DFT results

compound  space group  method  calculated E_g [eV]
Os2GeSi  P2_1  hybrid DFT (HSE06)  1.0